Simulation summary

With DFT-r2SCAN, we obtain for V2P5 [Pnma, no. 62] a nearest neighbours (P–P) of 2.15 Å and a nearest neighbours (V–P) of 2.35 Å.

Calculations on Ba3Tc2O7 [I4/mmm, no. 139] with DFT-r2SCAN yield a nearest neighbours (Tc–O) of 2.02 Å and a nearest neighbours (Ba–O) of 2.71 Å.

Calculations on Na2LiRhH4 [Cmcm] with DFT-r2SCAN yield a nearest neighbours (Rh–H) of 1.65 Å, a nearest neighbours (Li–H) of 2.04 Å and a nearest neighbours (Na–H) of 2.20 Å.

With DFT-r2SCAN, we obtain for V4W3Mo [Pmmm] a nearest neighbours (V–Mo) of 2.64 Å and a nearest neighbours (V–W) of 2.65 Å.

With DFT-r2SCAN, we obtain for CaGa2Se4 [Fddd, no. 70] a nearest neighbours (Ga–Se) of 2.38 Å and a nearest neighbours (Ca–Se) of 3.13 Å.

With DFT-r2SCAN, we obtain for Zn3Ga4 [R-3, no. 148] a nearest neighbours (Zn–Ga) of 2.66 Å and a nearest neighbours (Ga–Ga) of 2.76 Å.

Calculations on K3Co2F7 [C2, no. 5] with r2SCAN+U yield a nearest neighbours (Co–F) of 2.02 Å and a nearest neighbours (K–F) of 2.61 Å.

Calculations on Ho4TiO4Se4 [C2/m, no. 12] with DFT-r2SCAN yield a nearest neighbours (Ti–O) of 1.90 Å, a nearest neighbours (Ho–O) of 2.20 Å, a nearest neighbours (Ti–Se) of 2.62 Å and a nearest neighbours (Ho–Se) of 3.00 Å.

Calculations on Ba6P2NS [P21/c, no. 14] with r2SCAN+rVV10 yield a nearest neighbours (Ba–N) of 2.73 Å, a nearest neighbours (Ba–S) of 3.07 Å and a nearest neighbours (Ba–P) of 3.23 Å.

Calculations on Mg6Cu6Zn [P6/mmm] with DFT-r2SCAN yield a nearest neighbours (Cu–Cu) of 2.56 Å, a nearest neighbours (Mg–Cu) of 2.66 Å and a nearest neighbours (Mg–Zn) of 2.94 Å.

With r2SCAN+rVV10, we obtain for TlICl4 [Fddd, no. 70] a nearest neighbours (I–Cl) of 2.53 Å and a nearest neighbours (Tl–Cl) of 3.26 Å.

Calculations on NaBaNiH3 [P63/mmc, no. 194] with DFT-r2SCAN yield a nearest neighbours (Ni–H) of 1.58 Å, a nearest neighbours (Na–H) of 2.32 Å and a nearest neighbours (Ba–Ni) of 2.87 Å.

With r2SCAN+rVV10, we obtain for Tl3Pu2Br8 [C2/m, no. 12] a nearest neighbours (Pu–Br) of 2.87 Å and a nearest neighbours (Tl–Br) of 3.22 Å.

Calculations on GeO2 [I4/m] with DFT-r2SCAN yield a nearest neighbours (Ge–O) of 1.87 Å.

With r2SCAN+rVV10, we obtain for BaHfBi2 [R-3m, no. 166] a nearest neighbours (Hf–Bi) of 3.02 Å and a nearest neighbours (Ba–Bi) of 3.48 Å.

With DFT-r2SCAN, we obtain for V6GeAs [Pm-3, no. 200] a nearest neighbours (V–V) of 2.34 Å, a nearest neighbours (V–As) of 2.63 Å and a nearest neighbours (V–Ge) of 2.64 Å.

Calculations on LaPdGa3 [I4mm, no. 107] with DFT-r2SCAN yield a nearest neighbours (Pd–Ga) of 2.48 Å and a nearest neighbours (La–Ga) of 3.23 Å.

With DFT-r2SCAN, we obtain for V5Cr4Zn [P4/mmm, no. 123] a nearest neighbours (V–Cr) of 2.49 Å and a nearest neighbours (V–Zn) of 2.64 Å.

Calculations on Ti2Zn2C [R-3m] with DFT-r2SCAN yield a nearest neighbours (Ti–C) of 2.09 Å and a nearest neighbours (Zn–Zn) of 2.71 Å.

Calculations on C10H16N2O4 [P21, no. 4] with r2SCAN+rVV10 yield a nearest neighbours (H–O) of 0.98 Å, a nearest neighbours (H–N) of 1.04 Å, a nearest neighbours (C–H) of 1.08 Å, a nearest neighbours (O–N) of 1.25 Å and a nearest neighbours (C–C) of 1.39 Å.

With r2SCAN+rVV10, we obtain for NaTlBeF4 [P21/m, no. 11] a nearest neighbours (Be–F) of 1.53 Å, a nearest neighbours (Na–F) of 2.25 Å and a nearest neighbours (Tl–F) of 2.58 Å.

With r2SCAN+rVV10, we obtain for MnSbO2At [P21/m] a nearest neighbours (Sb–O) of 2.04 Å, a nearest neighbours (Mn–O) of 2.09 Å and a nearest neighbours (Mn–At) of 2.74 Å.

Calculations on β-Tm2Si2O7 with DFT-r2SCAN yield a nearest neighbours (Si–O) of 1.62 Å and a nearest neighbours (Tm–O) of 2.20 Å.

Calculations on LaYRh6B4 [Pmmm, no. 47] with DFT-r2SCAN yield a nearest neighbours (Rh–B) of 2.21 Å, a nearest neighbours (Y–Rh) of 3.10 Å and a nearest neighbours (La–La) of 3.12 Å.